Simulation summary

Mo(CO)2* on N-precovered Mo(110), 10.7 N nm⁻², periodic surface cell of 1.12 square nanometres by rev-vdW-DF2 (remark: this method missed its lab check on clean surfaces; the surface itself rearranges; the layer has a lower arrangement that the search missed) => formation energy ΔEf with respect to solid molybdenum and gaseous CH4, H2O and H2 3.19 eV, E_ads − E_ads(clean surface), positive if weaker 1.21 eV
CH2NHC on Ru(10-11) by r2SCAN+rVV10//rev-vdW-DF2 (remark: the same calculation in rev-vdW-DF2 missed its lab check) => formation energy relative to CH4(g), NH3(g) and H2(g) 1.79 eV
atomic Ti adsorbed on Al-terminated γ-TiAl(110) by r2SCAN+rVV10//rev-vdW-DF2 (remark: the same calculation in rev-vdW-DF2 missed its lab check; the energy of spin polarization is rev-vdW-DF2's; the slab's lower magnetic state isn't used) => formation energy, Ti(s) reference 0.61 eV
MoO2(HBr)(NH) adsorbed on Mo/N-terminated β-Mo2N(001) by optB88-vdW//rev-vdW-DF2 (remark: the same calculation in rev-vdW-DF2 missed its lab check; some starts fell apart, so it may be short-lived) => formation energy w.r.t. Mo(s) + HBr(g) + NH3(g) + H2O(g) + H2(g) -3.13 eV
interstitial F in amorphous InGaZnO4 of low density (5.24 g/cm³), at a site where it rests at charge -1 as a fluoride ion, with F bonded to Ga at 2.18 Å, In at 2.20 Å, In at 2.33 Å, Fermi level at the conduction band minimum, against ½F2 by hybrid DFT (HSE06) (remark: a learned potential made the glass; not checked against measurements; one site in one model) => E_f (q = -1) -2.70 eV
BC adspecies on the Si termination of NiSi2(111) by r2SCAN+rVV10//rev-vdW-DF2 (remark: the same calculation in rev-vdW-DF2 missed its lab check) => formation energy relative to BH3(g), CH4(g) and H2(g) 2.39 eV
a-Ga2O3 with interstitial O, site that forms a peroxide in charge state 0, with O–Ga bond lengths of 1.89 and 2.02 Å for one O and 1.88 and 2.05 Å for the other, EF at the CBM, referenced to ½O2 by DD-PBE0 (remark: a learned potential made the glass; not checked against measurements, and a related check on crystals missed; a single hole may be bound too weakly; one site in one model) => E_f (q = -1) -0.19 eV
ScI adsorbed on Al/Sc-terminated Al3Sc(111) by rev-vdW-DF2 (remark: this method missed its lab check) => formation energy referenced to solid Sc and gas-phase HI and H2 -2.33 eV
O vacancy in the near-interface region of a SiO2/Si3N4 heterostructure, 1.5 Å deep in a-SiO2 from interface 1, bonded to 2 Si, for EF at the valence band edge of a-Si3N4 and O2 molecules as the reservoir by DFT (r2SCAN) (remark: one site in one model; not converged with the cell's size; not checked against measurements) => E_f (q = +2) 6.25 eV
SiH2OC(CH3)(CHC(CH3)(O)) adsorbed on Ni/Si-terminated NiSi(010) (axes b < a < c) by rev-vdW-DF2 (remark: this method missed its lab check; some starts fell apart, so it may be short-lived) => energy of formation from CH4(g), H2O(g), SiH4(g) and H2(g) 1.84 eV
an interstitial O2 molecule in amorphous In-Zn oxide (In:Zn = 1:3), at a site beside a void where it rests at charge 0 as a triplet O2 molecule, with O bonded to no metal, and O bonded to Zn at 2.27 Å, Fermi level at the conduction band minimum, against O2 gas by HSE06 (relaxed in HSE06) (remark: a learned potential made the glass; not checked against measurements, and a related check on crystals missed; without dispersion; one site in one model) => E_f (q = 0) 1.42 eV, E_f (q = -1) 0.50 eV
Ta(CH3)I4 adspecies on the Al termination of Al3Ta(110) by r2SCAN+rVV10//rev-vdW-DF2 (remark: the same calculation in rev-vdW-DF2 missed its lab check) => formation energy ΔEf with respect to solid tantalum and gaseous CH4, HI and H2 -4.63 eV
adsorbed SiH2 on Sc–Si-terminated ScSi(010) (lattice constants ordered c < a < b) by optB88-vdW//rev-vdW-DF2 (remark: the same calculation in rev-vdW-DF2 missed its lab check; the program warned about an electronic state) => formation energy referenced to gas-phase SiH4 and H2 -0.69 eV
NiCp adsorbed on Al/Ni-terminated NiAl(110) precovered with 3.7 I per nm², periodic surface cell of 1.64 square nanometres by rev-vdW-DF2 (remark: this method missed its lab check on clean surfaces) => formation energy referenced to solid Ni and gas-phase CH4 and H2 4.84 eV
one added water molecule (whole or as two hydroxyls) in amorphous In-Ga-Zn oxide (In:Ga:Zn = 3:1:2), at a site beside a void where it rests at charge 0 as two hydroxyls, with O bonded to Zn at 1.97 Å, Zn at 2.04 Å, In at 2.34 Å, and O bonded to Zn at 1.95 Å, Zn at 2.16 Å, In at 2.28 Å, Fermi level at the conduction band minimum, against water vapour by HSE06 (relaxed in HSE06) (remark: a learned potential made the glass; not checked against measurements, and a related check on crystals missed; without dispersion; one site in one model) => E_f (q = 0) -0.34 eV
SiI2N(CH3)2(ads) on TiSi2(021) (C49 structure, Si termination, a < c < b) by rev-vdW-DF2 (remark: this method missed its lab check; some starts fell apart, so it may be short-lived) => formation energy with respect to gaseous CH4, NH3, SiH4, HI and H2 -1.54 eV